- epsilon-InSe (P-6m2), sheet, 3 layers: PBE+D3(BJ) energy of cleavage 0.31 J/m²
- SiO2, (0001) film, about 7 Å thick: PBEsol ionization potential (IP) 8.53 eV
- NiZnSb (F-43m), (110) surface, 4.1 Å film: PBE (remark: doubtful) electronic density of states near the Fermi level (within about 0.2 eV) 0.669 states/eV per atom
- cubic Ag2GaLi (Fm-3m), neutral Ag-on-Li antisite (AgLi), 32 atoms per supercell: PBEsol average displacement of first-nearest-neighbor atoms away from the defect site 0.053 Å, maximum host-atom displacement 0.053 Å